DFT results

Ba2Si in Pnma, (001) surface, 19.9 Å film by r²SCAN+D3(BJ) => EA 1.78 eV
In4GaP5 in I-4m2, (100) surface plane, 8.2 Å film by r2SCAN meta-GGA => EA 3.89 eV
SnTe2 in Pa-3, (110) surface plane, 5.3 Å film by vdW-DF3-opt2 => EA 4.09 eV
Fr2HCl in R-3m, (11-20) surface plane, 14.2 Å film by DFT (PBEsol) => EA 1.02 eV
Cs5CuBi2 in R-3m, (11-20) surface, 6.4 Å film by HSE06 hybrid DFT => EA 1.32 eV
Zn2SeTe in I-42d, (110) surface plane, 10.4 Å film by r2SCAN meta-GGA => EA 3.44 eV
In2GaAlTe4 in C2, (100) surface, 17.6 Å film by r2SCAN meta-GGA => EA 4.06 eV
FrLiPo in P4/nmm, (100) surface, 15.4 Å film by DFT (PBEsol) => EA 2.49 eV